Simulation summary

Crystal & Method & Remark & Thermochemical threshold energy at 0 K [eV] \\
\hline
gas-phase dissociative electron attachment e⁻ + GaH2Me → GaH2 + CH3⁻ & r2SCAN-D4//ωB97X-D3(BJ) & not checked against measurements & 3.11 \\